| Crystal | Space group | System | Theory | Result |
|---|---|---|---|---|
| GaAl<sub>2</sub>P<sub>2</sub>As | Cm | - | DFT-PBE | lattice constant a 20.46 Å; lattice constant b 3.938 Å; lattice constant c 6.472 Å; density 3.319 g/cm³; mean distance to the nearest neighbour 2.397 Å; β of the conventional cell 90.04 ° |
| Bi<sub>2</sub>Sb<sub>2</sub>Se<sub>3</sub>Te<sub>3</sub> | Pm | - | PBE+D3(BJ) | lattice constant a 7.285 Å; lattice constant b 4.201 Å; lattice constant c 10.14 Å; density 7.066 g/cm³; mean distance to the nearest neighbour 2.910 Å; β of the conventional cell 104.0 ° |
| HfTiV<sub>2</sub>O<sub>8</sub> | Cm | +1.2% biaxial strain in the (010) plane | DFT-PBEsol | lattice constant a 10.67 Å; lattice constant b 3.824 Å; lattice constant c 7.566 Å; density 5.276 g/cm³; mean distance to the nearest neighbour 1.863 Å; shortest distance from Hf to its first shell of neighbours 1.990 Å |
| WSnO<sub>4</sub> | P4/mmm | - | DFT-PBE | lattice constant a 3.561 Å; lattice constant c 5.124 Å; density 9.370 g/cm³; mean distance to the nearest neighbour 2.158 Å; shortest distance from O to its first shell of neighbours 2.140 Å; longest distance from O to its first shell of neighbours 2.749 Å |
| Fe3CoB4 | Pm | -1% uniaxial strain along [001] | DFT (r2SCAN) | lattice constant a 3.995 Å; lattice constant b 2.948 Å; lattice constant c 5.385 Å; density 7.061 g/cm³; mean distance to the nearest neighbour 1.955 Å; shortest distance from Fe to its first shell of neighbours 2.105 Å |
| Cd<sub>4</sub>CuGaO<sub>6</sub> | P2/m | at 1.5 GPa | DFT-PBEsol | lattice constant a 5.533 Å; lattice constant b 3.252 Å; lattice constant c 7.946 Å; density 7.895 g/cm³; mean distance to the nearest neighbour 2.140 Å; shortest distance from Ga to its first shell of neighbours 1.917 Å |
| YBiIn<sub>2</sub>O<sub>6</sub> | P-3m1 | +3% biaxial strain in the (0001) plane | DFT-PBEsol | lattice constant a 3.781 Å; lattice constant c 12.06 Å; density 6.934 g/cm³; mean distance to the nearest neighbour 2.156 Å; shortest distance from In to its first shell of neighbours 2.064 Å; longest distance from In to its first shell of neighbours 2.184 Å |
| Ge2Ga2Te5 | P-3m1 | - | rVV10 | lattice constant a 4.198 Å; lattice constant c 16.84 Å; density 5.961 g/cm³; mean distance to the nearest neighbour 2.884 Å; shortest distance from Ge to its first shell of neighbours 2.945 Å; longest distance from Ge to its first shell of neighbours 3.036 Å |